Calculations on the reaction MoBr₄(g) + 4/3 NH₃(g) → Mo(s) + 2/3 N₂(g) + 4 HBr(g) with CCSD(T) with measured sublimation enthalpies yield a reaction enthalpy at 298 K of 0.48 eV.

With CCSD(T) with measured sublimation enthalpies, we obtain for the reaction Ru(Me-amd)2(CO)2(g) → Ru(s) + 1/2 C2H4(g) + 4 HCN(g) + 2 CO(g) + 3 CH4(g) (Me-amd: N,N'-dimethylacetamidinate) a reaction enthalpy at 298 K of 3.77 eV.

Calculations on the reaction Rh(CH2CHCH2)3(g) + 29/3 O2(g) → Rh(s) + 9 CO2(g) + 37/6 H2(g) + 4/3 H2O(g) with ωB97M(2) with measured sublimation enthalpies (remark: the same calculation in ωB97M-V missed its lab check) yield a reaction enthalpy at 298 K of -41.62 eV.

Calculations on the reaction Ir(CH2CHCHCH2)Cp(g) + 9 HCOOH(g) → Ir(s) + 18 CO(g) + 29/2 H2(g) with CCSD(T) with measured sublimation enthalpies yield a reaction enthalpy at 298 K of 11.63 eV.